Calculated properties

At the LAK on r2SCAN geometries level, a Zn atom (bonded to 4 O; 3.43 Å from the defect) at interstitial H (charge +1; as a hydroxyl; nearest metals Ga at 2.5 Å, Ga at 2.6 Å, In at 2.6 Å, Ga at 2.9 Å and Zn at 3.1 Å) in a-InGaZnO4 (remark: such values missed their lab check; a learned potential made the glass) shows a ⁶⁷Zn quadrupole coupling constant (C_Q) of 21.3 MHz.